Computed values

* La3YO6 (space group Ia-3), Mg on Y's site: DD-RSH-CAM (remark: further charges may be stable) charge-state transition level (+2/+1) referenced to the VBM 1.76 eV, charge-state transition level (+2/+1) under the CBM 4.11 eV, charge-state transition level (+1/-1) referenced to the VBM 2.05 eV, charge-state transition level (+1/-1) under the CBM 3.81 eV
* wurtzite AlN, pair made of C substituting for N and B substituting for Al (CN–BAl): HSE06 hybrid DFT (remark: B_Al–C_N(+5) has rearranged away from the named sites; B_Al–C_N(+5) may not be converged; B_Al–C_N(+3) has rearranged away from the named sites) charge-state transition level (+5/+3) referenced to the VBM 0.49 eV, charge-state transition level (+5/+3) under the CBM 5.10 eV
* C15b ZrNi$_5$, (100) slab, terminated by a half-occupied layer of Ni, with 2 Ni beneath: r2SCAN meta-GGA surface energy γ 2.37 J/m²
* SrO$_2$ (space group Pnma, No. 62), neutral Sr monovacancy (VSr), Sr-rich: r2SCAN meta-GGA energy of formation 7.30 eV